Calculations on the O vacancy in bromellite (beryllia) (neutral) with r2SCAN meta-GGA (remark: a lower structure may have been missed; this charge state may not be the stable one) yield a distance of the 4 nearest-neighbour Be atoms from the vacant lattice site of 1.60 Å.
Calculations on C on Si's site next to Zn on Si's site in diamond cubic Si (Fd-3m) (charge -1, Cs but nearly C3v symmetry, local vibrational mode: the 2nd highest of 3) with r2SCAN meta-GGA yield a harmonic frequency ω of 660 cm-1, an ω_harm (64-site cell, 1 k-point) of 647 cm-1 and a harmonic LVM frequency (defect carbon as ¹³C instead of ¹²C) of 639 cm-1.